Simulation summary

When trigonal Ni3PtSi5 in P3m1 is calculated with DFT (LDA), the density of states within about 0.4 eV of the Fermi level is 0.300 states/eV per atom.

When monoclinic TiHfO in P2/m is calculated with AM05, the density of states within about 0.4 eV of the Fermi level is 0.365 states/eV per atom.

When tetragonal Ga2MoNb2 in P4/mbm is calculated with DFT-PBEsol, the formation energy is -0.31 eV per atom.

We ran DFT-r2SCAN on a (110)-oriented tetragonal Ga2Mg surface in I4/mmm (8.6 Å film) (remark: doubtful) and found that its work function is 3.81 eV.